Hf2ZrSn2Se10 (P-3m1) (-1% biaxial strain in the (0001) plane) was studied in HSE06+D3, where its lattice constant a equals 3.737 Å, its lattice constant c equals 31.89 Å, its density equals 6.352 g/cm³, its mean distance to the nearest neighbour equals 2.670 Å, its shortest distance from Hf to its first shell of neighbours equals 2.660 Å and its longest distance from Hf to its first shell of neighbours equals 2.661 Å.

Within r2SCAN+rVV10, C<sub>6</sub>H<sub>4</sub>S<sub>4</sub> (P2<sub>1</sub>/c) (under 1.5 GPa) is found to have a hole mass (harmonic mean over directions) of 1.723 m_e.